Simulation summary

At the r2SCAN+rVV10 level, a 2-atom Al cluster on bare α-Al2O3(0001) (unreacted with the surface) (remark: this method missed its lab check) shows an energy of the heaped or upright form less the flat-lying form of -0.19 eV.

According to r2SCAN+rVV10, Rh5/Cu(111) (without surface reaction) (remark: this method missed its lab check; the program warned about an electronic state) has an energy of the heaped or upright form less the flat-lying form of 0.58 eV.

At the PBEsol level, a 2-atom Mg cluster on monolayer WSe2 (unreacted with the surface) (remark: the same calculation in r2SCAN+rVV10 missed its lab check; the heaped form may be barely stable, or a saddle) shows an energy of the heaped or upright form less the flat-lying form of 0.33 eV.

According to r2SCAN+rVV10, Ag5/Ru(0001) (without surface reaction) (remark: this method missed its lab check; the program warned about an electronic state) has an energy of the heaped or upright form less the flat-lying form of 0.73 eV.

At the r2SCAN+rVV10 level, Mn_2 adsorbed on NH-for-N substituted TiN(111) (the next N layer fully replaced by NH) (without surface reaction) (remark: this method missed its lab check; an idealized termination) shows an energy of the heaped or upright form less the flat-lying form of 1.31 eV.

According to r2SCAN+rVV10, a supported Mo_6 cluster on bare AlN(10$\bar{1}$0) (without surface reaction) (remark: this method missed its lab check; a larger cell may hold a lower, longer shape; the flat form isn't level) has an energy of the heaped or upright form less the flat-lying form of 0.89 eV.

At the r2SCAN+rVV10 level, a 6-atom Ta cluster on bare β-Mo2N(001) (unreacted with the surface) (remark: this method missed its lab check; a larger cell may hold a lower, longer shape; rests on an intact structure that is metastable against reacting with the surface; the slab's magnetism may be an artefact) shows an energy of the heaped or upright form less the flat-lying form of 0.45 eV.

At the r2SCAN+rVV10 level, manganese cluster (n = 5) on a monolayer WS$_{2}$ support (without surface reaction) (remark: this method missed its lab check; the flat form isn't level) shows an energy of the heaped or upright form less the flat-lying form of -0.37 eV.

At the RPBE level, Sb5/Ta(110) (without surface reaction) (remark: the same calculation in r2SCAN+rVV10 missed its lab check) shows an energy of the heaped or upright form less the flat-lying form of 4.53 eV.

According to PBEsol, iridium cluster (n = 5) on a monolayer MoTe$_{2}$ support (without surface reaction) (remark: the same calculation in r2SCAN+rVV10 missed its lab check; the flat form isn't level) has an energy of the heaped or upright form less the flat-lying form of -1.32 eV.

At the PBEsol level, W6/Al(111) (without surface reaction) (remark: the same calculation in r2SCAN+rVV10 missed its lab check; rests on an intact structure that is metastable against reacting with the surface) shows an energy of the heaped or upright form less the flat-lying form of -0.27 eV.

At the HSE06+D3(BJ)//r2SCAN+rVV10 level, 6-atom Au nanocluster on ML h-BN (without surface reaction) (remark: the same calculation in r2SCAN+rVV10 missed its lab check) shows an energy of the heaped or upright form less the flat-lying form of 0.32 eV.

According to RPBE, Pt6/Co(0001) (without surface reaction) (remark: the same calculation in r2SCAN+rVV10 missed its lab check; a larger cell may hold a lower, longer shape) has an energy of the heaped or upright form less the flat-lying form of 1.30 eV.

At the RPBE level, Ta5/Ir(111) (without surface reaction) (remark: the same calculation in r2SCAN+rVV10 missed its lab check) shows an energy of the heaped or upright form less the flat-lying form of 0.80 eV.

According to RPBE, a 2-atom Al cluster on θ-TaN(0001), with a full layer of NH in the places of the next N (unreacted with the surface) (remark: the same calculation in r2SCAN+rVV10 missed its lab check; an idealized termination) has an energy of the heaped or upright form less the flat-lying form of 0.67 eV.

According to r2SCAN+rVV10, a 5-atom Sn cluster on Ti(0001) (unreacted with the surface) (remark: this method missed its lab check; the slab's magnetism may be an artefact) has an energy of the heaped or upright form less the flat-lying form of 0.52 eV.

According to PBEsol, a 6-atom In cluster on bare MgO(100) (unreacted with the surface) (remark: the same calculation in r2SCAN+rVV10 missed its lab check) has an energy of the heaped or upright form less the flat-lying form of 0.37 eV.

According to rev-vdW-DF2, a 3-atom Cu cluster on bare Si0.5Ge0.5(100), with buckled dimers (p(2×2)) (unreacted with the surface) (remark: the same calculation in r2SCAN+rVV10 missed its lab check; may include a change of the surface itself; an atom lies within the surface) has an energy of the heaped or upright form less the flat-lying form of 0.13 eV.

According to PBEsol, ruthenium cluster (n = 6) on a monolayer MoS$_{2}$ support (without surface reaction) (remark: the same calculation in r2SCAN+rVV10 missed its lab check; its magnetic state differs between methods; the flat form isn't level) has an energy of the heaped or upright form less the flat-lying form of -1.18 eV.

At the RPBE level, a 4-atom Bi cluster on Mo(110) (unreacted with the surface) (remark: the same calculation in r2SCAN+rVV10 missed its lab check; a much lower form may have been missed) shows an energy of the heaped or upright form less the flat-lying form of 4.59 eV.

At the r2SCAN+rVV10 level, a 6-atom Cu cluster on α-cristobalite SiO2(101) with 4.9 single silanols per nm² (unreacted with the surface) (remark: this method missed its lab check; the flat form isn't level) shows an energy of the heaped or upright form less the flat-lying form of -0.37 eV.

According to HSE06+D3(BJ)//r2SCAN+rVV10, a 4-atom Sb cluster adsorbed on Si(111) whose top Si atoms each carry one CH$_{3}$ (without surface reaction) (remark: the same calculation in r2SCAN+rVV10 missed its lab check) has an energy of the heaped or upright form less the flat-lying form of -1.71 eV.

At the rev-vdW-DF2 level, a supported Pt_2 cluster on bare GaN(10$\bar{1}$0) (without surface reaction) (remark: the same calculation in r2SCAN+rVV10 missed its lab check) shows an energy of the heaped or upright form less the flat-lying form of 1.66 eV.

At the RPBE level, a 5-atom W cluster on bare WC(0001), ending in W (without surface reaction) (remark: the same calculation in r2SCAN+rVV10 missed its lab check) shows an energy of the heaped or upright form less the flat-lying form of 0.84 eV.